Calculated properties

## orthorhombic GdNiO$_3$, U: 5, valence: 3
r2SCAN+U, with Gd³⁺ and U = 5 eV results
highest filled 4f level in r2SCAN+U: -5.8 eV
energy position of the first unoccupied 4f state from r²SCAN+U: 5.9 eV